1. CoGe2O6 (space group #136), element: O: r2SCAN+U surface oxygen vacancy formation energy 0.01 eV
2. alpha-V2O5 (space group Pmmn), element: O: r2SCAN+U surface oxygen vacancy formation energy 1.89 eV
3. Ba5VMo4O20 (space group #2), element: O: r2SCAN+U surface oxygen vacancy formation energy -1.50 eV
4. Pr2Te3O12 (space group P-3m1), element: O: r2SCAN surface oxygen vacancy formation energy 0.20 eV
5. CoVO4 (space group #13): r2SCAN+U surface oxygen vacancy formation energy -0.20 eV
6. MnTi23O48 (space group #8), element: O: r2SCAN+U surface oxygen vacancy formation energy 1.59 eV
7. CuV2O6 (copper metavanadate) (space group #2), element: O, face: (1 0 1): r2SCAN+U surface oxygen vacancy formation energy 1.20 eV
8. La16CuNi7O32 (space group #2), element: O, face: (-1 1 1): r2SCAN+U surface oxygen vacancy formation energy 3.32 eV
9. CrTi17O36 (space group Cm), element: O: r2SCAN+U surface oxygen vacancy formation energy 2.95 eV
10. Y2BiInO7 (space group P-1), element: O: r2SCAN surface oxygen vacancy formation energy 0.86 eV
11. CuVO4 (space group #15), element: O: r2SCAN+U surface oxygen vacancy formation energy 0.79 eV
12. Sr2Bi3FeO12 (space group #162), element: O, face: (0 0 1): r2SCAN surface oxygen vacancy formation energy 0.69 eV
13. Y3BiO7 (space group Pnma): r2SCAN surface oxygen vacancy formation energy 0.51 eV
14. MgNiO3 (space group #148), element: O: r2SCAN surface oxygen vacancy formation energy 1.63 eV
15. KNaO (space group #129), element: O: r2SCAN surface oxygen vacancy formation energy 3.87 eV
16. BaPa2O6 (space group #62), element: O: r2SCAN surface oxygen vacancy formation energy 5.71 eV
17. KMo2(PO4)3 (space group #5), element: O: r2SCAN+U surface oxygen vacancy formation energy 3.64 eV
18. Cs2PbW3O12 (space group #165): r2SCAN surface oxygen vacancy formation energy 0.58 eV
19. Mg2VO3 (space group #164): r2SCAN+U surface oxygen vacancy formation energy 5.97 eV